Computed values

With r2SCAN+rVV10, we obtain for monoclinic C<sub>13</sub>H<sub>12</sub>F<sub>3</sub>NO<sub>2</sub> (space group P2<sub>1</sub>) a N 2p orbital occupancy per atom of 3.6, a VBM-referenced center of mass of the occupied N 2p partial DOS of -2.65 eV, a F 2p orbital occupancy per atom of 5.2 and a VBM-referenced center of mass of the occupied F 2p partial DOS of -5.75 eV.
Calculations on tetragonal Sr<sub>8</sub>Sb<sub>5</sub>Te (space group I-4) with r2SCAN+rVV10 yield a Sb 5s orbital occupancy per atom of 1.8, an occupied Sb 5s band centre relative to E<sub>F</sub> of -7.90 eV, a Sb 5p orbital occupancy per atom of 4.9, an occupied Sb 5p band centre relative to E<sub>F</sub> of -0.97 eV, a Te 5s orbital occupancy per atom of 1.8 and an occupied Te 5s band centre relative to E<sub>F</sub> of -10.74 eV.